Calculated properties

SG4 predicts that a Pb atom occupying a Ge lattice site in BaPdGeSi₂ (I4mm) (site fraction 1/5) has a density of states N(E) averaged over approximately E_F ± 0.4 eV of 0.343 states/eV per atom.